DFT results

r2SCAN+rVV10 run on β-Si3N4(0001) with 6.0 NH2 and 6.0 NH per nm², Si atom (in C3H7Cl2Si; bonded to C and 2 Cl, and to N of the surface) of the adsorbed product of the step N-H* + Si(nPr)Cl3 → N-Si(nPr)Cl2* + HCl, coverage 0.67 per nm² (remark: the product may have lower forms) finished: d_Si-C = 1.85 Å, length of the shortest silicon–chlorine bond = 2.07 Å, longest Si–Cl bond length = 2.08 Å, interatomic distance of the Si-N bond (adsorbate to substrate) = 1.68 Å, perpendicular height above the outermost heavy atom of the adsorbate-free substrate = 1.7 Å